## SiH3Cl* scission to SiH3* + Cl* over Ni-terminated δ-phase Ni2Si (100) (lattice axes b < a < c) carrying 2.9 preadsorbed PF3 per nm², 1.05 nm² surface supercell
rev-vdW-DF2 results
remark: this method missed its lab check on clean surfaces' barriers; the barrier may be too high, as the path starts above the reactants' lowest state; the layer rearranges into a higher form than its reference, and a lower one may exist
transition-state energy referenced to the vapour-phase reactant: -0.97 eV
change in apparent activation energy relative to the clean surface, both measured from the gas phase: 0.26 eV

## F-terminated α-quartz SiO2(0001) (9.7 F/nm²), etch step (*O)SiF3 + CHF3(g) → *OCHF2 + SiF4(g) (CHF3 breaking the last Si-O back bond; once the site has reacted with 1 HF), 1.44 nm² supercell
HSE06-D3(BJ)//r2SCAN+rVV10 results
remark: not checked against measurements
relative energy of the separated products (separated reactants = 0): 0.15 eV

## reaction Rh(cod)(Cp)* → Rh(cod)* + (Cp)* on Rh(211) precovered with 11.2 H per nm², 1.78 nm² cell, cod: 1,5-cyclooctadiene
RPBE//rev-vdW-DF2 results
remark: an adsorbate's ring lies on the surface, and has nearly left its metal; the barrier may be too high, as the path starts above the reactants' lowest state; the reactant is unbound in this method, so this means little
forward barrier Ea,fwd, referenced to the adsorbed reactant: 1.31 eV

## gas-phase dissociative electron attachment e⁻ + ZrF4(NCMe) → ZrF3(NCMe)⁻ + F, NCMe: acetonitrile
PBE0-D3(BJ)//ωB97X-D3(BJ) results
remark: not checked against measurements
reaction threshold energy from thermochemistry at 0 K: 4.00 eV

## Pd2Si in P-62m, Y migration by the vacancy mechanism, on Pd's site, paired with a vacancy of Pd
PBEsol on r2SCAN geometries results
remark: not checked against measurements
solute–vacancy binding energy (positive = attractive): 0.18 eV

## In2O3 in the amorphous phase, O atom (neighbours In at 2.06 Å (which has 5 O), In at 2.12 Å (6 O), In at 2.15 Å (6 O); 3.86 Å from the defect) at an O vacancy (charge +2; the missing O was bonded to 4 In; nearest metals In at 2.1 Å, In at 2.1 Å, In at 2.6 Å, In at 3.0 Å and In at 3.5 Å)
HSE06 ΔSCF on r2SCAN geometries results
remark: not checked against measurements; a learned potential made the glass; without the cell's charged background, about 0.2 eV higher per unit of positive charge
core-electron binding energy shift ΔCEBE of O 1s from the O mean in the defect-free film: -0.33 eV

## monoclinic zirconia in P2_1/c, Cl_O–Si_Zr, charge 0, spin 1/2, on the O site with 3 Zr at a mean 2.09 Å, about C1 symmetry, nucleus: Zr with 7 O at 2.05 to 2.32 Å, 5.65 Å from the atom with the most spin
HSE results
remark: not checked against measurements; this charge is never the stable one
CQ(⁹¹Zr): -26.1 MHz
η_EFG: 0.22

## freestanding (100)-oriented film of rocksalt AlN (Fm-3m, 8 cation layers thick), 2 by 2 cell, each surface having taken up 2 H2O for every 32 Å²
r2SCAN+rVV10 results
remark: not checked against measurements; it may have no barrier to the lower form; only metastable
surface stress σs parallel to the 5.70 Å side of the cell (+ tensile, − compressive): 0.11 N/m
surface stress component perpendicular to the 5.70 Å axis (positive in tension): -3.25 N/m
absolute in-plane shear surface stress parallel to the 5.70 Å cell edge: 0.01 N/m

## θ-alumina in C2/m, Mg_Al–Mg_Al, lowest-energy configuration for each charge state
DD-r2SCAN results
remark: its two charges lie on unlike sites or axes; not checked against measurements
ε(+/0) − Ev: 1.45 eV
pressure coefficient of the (+1/0) charge transition level with respect to the valence band edge: -7 meV/GPa
pressure coefficient of EC − ε(+1/0): 52 meV/GPa

## hydroxylated wurtzite ZnO(0001), with 5.6 bridging OH per nm², ordered monolayer of the aminosilane C12H29NSi (O-H* + R-SiMe2(NMe2) → O-SiMe2R* + HNMe2, R = octyl), 2.22 × 10¹⁴ molecules/cm², 2 per cell
BEEF-vdW on rev-vdW-DF2 geometries results
remark: not checked against measurements; the polar slab has an unscreened field
energy change per molecule on reaction of the gas with the uncoated surface (negative if energy is released): -1.14 eV

## inward diffusion of O at the TiN(100) surface, adsorbed oxygen at 5.6 atoms per nm² (4 per cell), only the most loosely bound atom leaving the adlayer, from its most favorable surface site to its most favorable site at most 2.15 Å below the surface
RPBE on rescaled rev-vdW-DF2 geometries results
remark: not checked against measurements; metastable, as a structure with a displaced host atom lies lower; a lower route may have been missed
overall activation energy (no ZPE): 2.71 eV

## otherwise hydrogen-covered germanium (001)-(2×1) surface, reaction SiH3Cl(g) → SiH3* + Cl* (dissociative adsorption; SiH3 goes to the Ge atom and Cl to the Sn atom) at the two atoms of one dimer (bare Ge and bare Sn), surface cell area 2.56 nm²
rev-vdW-DF2//r2SCAN+rVV10 results
remark: not checked against measurements
reactant adsorption energy (negative if bound): -0.43 eV
product energy referenced to the separated reactants: -1.11 eV

## monoclinic YAl3N4 in Cm, Nb_Y center, ordered phase of the alloy
HSE results
q_max (stable charge states): 2 e
lowest thermodynamically stable charge state: 0.00 e

## silver on the Al sublattice at the Σ3 (111)[1-10] symmetric tilt grain boundary in NiAl with the CsCl structure, areal solute density 7.04 atoms/nm²
LAK + Landauer transport results
remark: the same calculation in r2SCAN missed its lab check on pure metals' clean boundaries; may not be converged
segregation-induced change in GB specific resistance: 0.132 fΩ m²
area-normalized resistance: 0.850 fΩ m²
mean probability of electron backscattering at the interface: 47.8 %
G/A (Landauer): 0.5625 ×10¹⁵ S/m²

## cubic yttrium oxide in Ia-3, Hf_Y center, 6-coordinate Y site, mean Y–O bond length 2.28 Å, spin-only moments 1 μB (charge 0) and 0 μB (charge -1), charge -1 in a higher-lying local minimum
r2SCAN + one-dimensional multiphonon theory with HSE06 coupling results
remark: a lower electronic state was found; one charge would lose its carrier to a band; such values missed their lab check badly, and real capture can be far faster
σn (direct multiphonon, 300 K, q = 0): 2.9e-18 cm²

## amorphous SiO2 between TiN(001) electrodes with 1.7 more O per nm², added O atom (bonded to 1 Si at 1.58 Å and 1 Ti at 1.84 Å with an angle of 134°; 1.8 Å into the amorphous SiO2 from the electrode's outer plane) at interstitial O (1.8 Å into the amorphous SiO2 from the electrode's outer plane) in a stack
r2SCAN ΔSCF results
remark: atoms' shifts narrowly missed their lab check; one small model of the interface; the shift's zero is unsure by a few tenths of an eV
O 1s XPS peak shift toward higher binding energy relative to the mean line of defect-free a-SiO2 at 3–5.5 Å from the metal: -2.18 eV

## amorphous InGaZnO_x (In/Ga/Zn molar ratio 2/1/2), In atom (bonded to 5 O; to 6 O without the defect; 3.95 Å from the defect) at an O vacancy holding one H (charge +1; as H on metal; the missing O was bonded to 2 Ga and 1 Zn; nearest metals Ga at 1.7 Å, Zn at 2.1 Å, Ga at 2.8 Å, Zn at 2.9 Å and In at 3.4 Å)
r²SCAN results
remark: not checked against measurements; a learned potential made the glass; includes a lasting rearrangement of the glass; without the cell's charged background, about 0.2 eV higher per unit of positive charge; with the core hole its sign may differ
In 1s binding energy shift without final-state effects, relative to the In average in the defect-free film: 0.29 eV
initial-state ΔBE(In 1s) vs. the same atom without the defect: 0.41 eV

## amorphous InGaZnO_x (In/Ga/Zn molar ratio 3/1/2), O atom (bonded to 2 In, 1 Ga and 1 Zn; 3.25 Å from the defect) at interstitial H (charge -1; as a hydroxyl; nearest metals Zn at 2.6 Å, In at 2.8 Å, Ga at 2.8 Å, In at 2.8 Å and Zn at 2.9 Å)
LAK on r2SCAN geometries results
remark: such values missed their lab check; a learned potential made the glass; it may ionize in a larger cell; metals trap two of the electrons, and in HSE06 such forms are almost never as stable as charge +1
C_Q(¹⁷O): 1.05 MHz

## surface reaction TiI4* + SiI3* → TiI3* + SiI4* on an Si/Ti-terminated (131) slab of the C54 polymorph of TiSi2 (axes a < b < c)
harmonic transition-state theory on r2SCAN+rVV10//rev-vdW-DF2 results
remark: the same calculation in rev-vdW-DF2 missed its lab check on barriers; only an estimate, as no saddle converged; a reactant or product has no intact minimum
lg(kf/s⁻¹) at 200 °C, site-normalised, unit coverages: -0.7
lg(kf/s⁻¹) at 300 °C, site-normalised, unit coverages: 1.6
lg(kf/s⁻¹) at 400 °C, site-normalised, unit coverages: 3.2

## the aqueous equilibrium [Ag(C2H2N3)(H2O)] + C2H2N3⁻ ⇌ [Ag(C2H2N3)2]⁻ + H2O, ligand, in any protonation state: 1,2,4-triazole
PBE0-D3(BJ)/SMD//B3LYP-D4 with no outer waters results
remark: the same calculation in ωB97M-V/SMD missed its lab check; the method's mean absolute error on like measurements is 10.0 log units
log10 of the stability constant at 25 °C: 10.8

## S diffusion into the Si-terminated IrSi(011) surface, axes b < a < c, 1.3 S atoms/nm², from its most stable site up to 2.15 Å deep to that 2.15 to 4.3 Å deep
r2SCAN+rVV10 on rescaled rev-vdW-DF2 geometries results
remark: not checked against measurements; metastable, as a structure with a displaced host atom lies over 1 eV lower; a whole plane shifted sideways, so it may depend on the slab's size
overall activation energy (no ZPE): 1.49 eV

## amorphous In-Ga-Zn oxide (In:Ga:Zn = 1:1:2), O atom (bonded to 1 In, 1 Ga and 2 Zn; 3.01 Å from the defect) at interstitial H (charge -1; as a hydroxyl; nearest metals Zn at 2.4 Å, Zn at 2.5 Å, Zn at 2.6 Å, Zn at 2.7 Å and In at 2.8 Å)
HSE06 on r2SCAN geometries results
remark: such values missed their lab check; a learned potential made the glass; it may ionize in a larger cell; metals trap two of the electrons, and in HSE06 such forms are almost never as stable as charge +1; the sign means little, as η is near 1
C_Q(¹⁷O): -2.25 MHz

## hydroxylated monoclinic-phase HfO2(-111) at 2.3 terminal plus 2.3 bridging OH per nm², reaction O-SiH3* + H2O → O-SiH2(OH)* + H2 (co-reactant's ligand exchange; following O-H* + SiH3(NiPr2) → O-SiH3* + HNiPr2; the grafted Si is bonded to two O of the surface), 1.31 nm² surface cell
rev-vdW-DF2//r2SCAN+rVV10 results
remark: r2SCAN+rVV10 missed its lab check on barriers; a higher saddle may lie on the way; the barrier may be largely the molecule's release from another site
E(TS) − E(adsorbed reactants): 1.03 eV
ETS relative to the separated reactants: -0.23 eV

## cubic Sc2O3 in Ia-3, interstitial Ti, in the lowest form on its migration path
GGA-PBEsol results
remark: the supercell may bias an open shell's anisotropy; not checked against measurements
P_min (q = +2, EF at VBM), lowest principal value of the elastic dipole tensor Pij (P > 0 for expansion): 11.1 eV
intermediate principal double-force moment of the defect (elastic dipole, positive = expansive), charge +2, Fermi level at the top of the valence band: 11.1 eV
highest principal component of the elastic dipole tensor, P_max (charge state +2, Fermi level at the valence band maximum, positive for expansion of the host): 14.7 eV

## adsorbate-free Mo(110), C atom (bonded to 2 H, N and C; one of 6 alike) of intact adsorbed Ta(NtBu)(NEt2)3, adsorbed at a surface density of 0.65 × 10¹⁴ per cm²
r2SCAN on r2SCAN+rVV10 geometries results
ground-state Bader charge of C: 0.37 e
final-state Bader charge of C, including the core-hole charge: -0.77 e
change in adsorbate Bader electron population from the ground state to the core-hole state (overestimates electron transfer): 0.60
initial-state ΔBE(C 1s) range across like atoms (max − min): 0.55 eV

## vacancy-compensated Ca-doped Pca2₁ HfO2, Ca on 6.25% of cation sites and vacancies on 3.12% of O sites, epitaxially strained to the (111) plane of the polar phase at -2% biaxial strain, in its own lowest-energy orientation, single Hf30Ca2O62 SQS
r2SCAN+rVV10 results
remark: not checked against measurements
total energy difference with respect to the Pca2_1 ferroelectric film: 0.0 meV per formula unit

## SiO2-capped Si0.75Ge0.25(001) pseudomorphically strained to silicon, Si atom (bonded to 3 Si at 2.33 to 2.35 Å; 2.4 Å from the defect's centre; 4.9 Å into the Si0.75Ge0.25 from the interface) at a Ge vacancy (charge -1; spin moment 1 μB; 6.3 Å into the Si0.75Ge0.25 from the interface) in a stack
HSE results
remark: one small model of the interface; the alloy is an ordered stand-in
ground-state Si partial charge from intrinsic atomic orbitals: -0.04 e

## hydrogen-passivated Si(100)-2×1 surface with a single H on every dimer atom, C atom (in C8H18N2Ni; bonded to H, N and 2 C; one of 2 alike) of the adsorbed product of the step Si-H* + Ni(iPr-amd)2 → Si-Ni(iPr-amd)* + HiPr-amd (iPr-amd = N,N'-diisopropylacetamidinato), adsorbed at a surface density of 0.85 × 10¹⁴ per cm²
r2SCAN ΔSCF on r2SCAN+rVV10 geometries results
remark: its lab check passed, but had no case like this; the product may have lower forms
binding energy Eb of the carbon 1s level with respect to the vacuum level of the surface without adsorbates (calibrated to one measured line): 290.59 eV

## the reaction SiH(CH3)3* → SiH(CH3)2* + CH3* on Ru(0001) precovered with 2.5 acac per nm², 1.59 nm² cell, acac: acetylacetonate
rev-vdW-DF2 results
remark: the saddle has no imaginary mode on a rigid slab; DFT didn't follow the whole path; an earlier saddle may be higher
carbon-silicon distance in the activated complex (bond being broken): 3.09 Å
net Bader charge on the adsorbate in the activated complex: -0.07 e
ZPE correction to the forward barrier: -0.07 eV

## gas-phase reaction Re(CF3)(CO)5 → Re(CF3)(CO)4 + CO
a collision-limit estimate on ωB97M(2)//PBE0-D3(BJ) results
remark: not checked against measurements
upper limit of log10 k∞ (k∞ in s⁻¹) at 200 °C: -1.3
upper limit of log10 k∞ (k∞ in s⁻¹) at 300 °C: 2.1
upper limit of log10 k∞ (k∞ in s⁻¹) at 400 °C: 4.5

## non-crystalline InGaZnO4 carrying 6.9 OH per nm² of surface, O atom (in C2H6AlO; bonded to H and Al; accepting an H bond from O) of the adsorbed product of the step O-AlEt2* + H2O → O-AlEt(OH)* + C2H6 (earlier: AlEt3 monomer binds at O-H and loses Et as C2H6), adsorbed at a surface density of 0.86 × 10¹⁴ per cm²
r2SCAN ΔSCF on r2SCAN+rVV10 geometries results
remark: not checked against measurements; one small patch, and a learned potential made the glass; the surface is metastable, as it has a lower form; the product may have lower forms
ΔBE(O 1s) vs. gas-phase H2O (reference O bonded to 2 H): -4.24 eV
initial-state O 1s chemical shift referenced to O bonded to 2 H atoms in the free H2O molecule: -1.55 eV
final-state contribution to the O 1s core-level shift relative to O bonded to 2 H in gas-phase H2O: -2.69 eV

## interstitial H in a non-crystalline In-Ga-Zn mixed oxide (In:Ga:Zn = 5:1:3 by moles of metal), model 1 (168 atoms/cell), Fermi level at EC, reservoir ½H2
HISS results
remark: a learned potential made the glass; not checked against measurements
formation energy E_f at the most favorable site for charge -1, with the -1 state restricted to the hydride: 0.22 eV